First-principles data

compound & symmetry & theory & weak ferromagnetic magnetization μ_0M [mT] \\
\hline
orthorhombic LaFeO3 & Pnma & r2SCAN+U & 6.5 \\